DFT results

Crystal	Space group	Functional	Result
YRhIn5	P4/mmm, tetragonal	r2SCAN	N(EF) 0.30 per eV per atom
Rb2BiNpTe4	P2/m, monoclinic	r2SCAN+rVV10	Np 5f electron count per atom (filled states) 4.2; mean energy of the filled neptunium 5f states measured from the valence band edge -0.55 eV; Te 5s electron count per atom (filled states) 1.8; mean energy of the filled tellurium 5s states measured from the valence band edge -10.54 eV; Te 5p electron count per atom (filled states) 4.7; mean energy of the filled tellurium 5p states measured from the valence band edge -2.06 eV
Sn4BiSb3	Pm-3m, cubic	r2SCAN+rVV10	interband contribution to ε2 at 3 eV 4.3; interband contribution to ε2 at 5 eV 1.8
K3Na2PuO6	C2/m, monoclinic	r2SCAN	hole effective mass along a direction 2° from [101] 4.7 m0; hole effective mass along b 5.7 m0; hole effective mass along a direction 5° from [10−1] 12 m0
Na3OsBr8	C222, orthorhombic	HSE06	calculated minimum vertical gap between the valence and conduction bands 0.34 eV
Pd2BiSb	P-6m2, hexagonal	r2SCAN	width of the hyperbolic frequency range 0.00 eV; average imaginary part of the interband relative permittivity (800–2500 nm) 42
Rh2MnAl	Fm-3m, cubic	r2SCAN	interband contribution to ε2 at 3 eV 13; interband contribution to ε2 at 5 eV 7.0
Ti4C3As	P63/mmc	r2SCAN	Ti 3d electron count per atom (filled states) 2.8; titanium 3d band centre (filled states only, Fermi level at zero) -3.10 eV; C 2p electron count per atom (filled states) 3.4; carbon 2p band centre (filled states only, Fermi level at zero) -3.36 eV; As 4s electron count per atom (filled states) 1.6; arsenic 4s band centre (filled states only, Fermi level at zero) -11.51 eV
CaY2Ag	P4mm, tetragonal	r2SCAN	plasma frequency ωp 2.68 eV; Fermi velocity vF (rms) 4.04 ×10⁵ m/s; ρ·λ 30.8 ×10⁻¹⁶ Ω m²; lowest free-carrier plasma energy 1.32 eV; Drude plasma energy (maximum over directions) 3.14 eV; resistivity scaling figure of merit ρλ for the best axis 23.1 ×10⁻¹⁶ Ω m²
OsOCl2	Immm	r2SCAN+rVV10	C44 14.7 GPa; C55 28.3 GPa; C66 35.0 GPa
LaNi4P2	P42/mnm, tetragonal	r2SCAN	volume per atom 13.7 Å³ per atom
C14H10N2O4PtS4	P-1, triclinic	r2SCAN+rVV10	electron effective mass 1.40 m0
Sr3Co3O8	Cm	r2SCAN+U	calculated electronic band gap 0.09 eV
cesium hexafluorobismuthate	R-3, rhombohedral	r2SCAN	avg. Bader charge (Cs) 0.96 e; avg. Bader charge (Bi) 3.01 e; avg. Bader charge (F) -0.66 e
Rb2PbNp2Se6	C2/m, monoclinic	r2SCAN+rVV10	ΔEf -1.45 eV per atom
Ba2SrAu	Cmcm	r2SCAN	minimum strontium–gold bond distance d_min 3.16 Å; minimum barium–gold bond distance d_min 3.39 Å
C10H10ClNO3	P21, monoclinic	r2SCAN+rVV10	size of the Cl NMR quadrupolar coupling CQ 69.4 MHz; highest Cl NQR frequency 34.8 MHz
CeAcS3	Pnma, orthorhombic	r2SCAN+rVV10	maximum sphere-projected spin moment 0.98 μB; E(best non-AM order) − E(best AM order) -1.1 meV per magnetic atom
Sr2WMoO6	P21/c	r2SCAN+U	EFG tensor eigenvalue Vzz for Sr 4.08 ×10²¹ V/m²; asymmetry parameter of the electric field gradient at Sr 0.46; size of the Sr NMR quadrupolar coupling CQ 30.1 MHz; highest Sr NQR frequency 4.93 MHz; EFG tensor eigenvalue Vzz for W 10.7 ×10²¹ V/m²; asymmetry parameter of the electric field gradient at W 0.26
Ta3Mo	P21/m	r2SCAN	reflectance (λ = 450 nm) 51 %; reflectance (λ = 550 nm) 52 %; reflectance (λ = 633 nm) 53 %; reflectance (λ = 650 nm) 53 %
ordered In0.25Ga0.75	Fm-3m, cubic	r2SCAN	avg. Bader charge (In) 0.16 e; avg. Bader charge (Ga) -0.05 e
Y2HfFe9	R-3m, rhombohedral	r2SCAN	resistivity × MFP, worst axis 26.7 ×10⁻¹⁶ Ω m²; current spin polarization 39 %
MgZrFe4	F-43m, cubic	r2SCAN	C_abs/V of a small sphere in water (400–700 nm) 15 μm²/μm³; C_abs/V of a small sphere in water (700–1350 nm) 4.6 μm²/μm³
η-MgZn2	-	r2SCAN	C_abs/V of a small sphere in water (400–700 nm) 6.3 μm²/μm³; C_abs/V of a small sphere in water (700–1350 nm) 2.1 μm²/μm³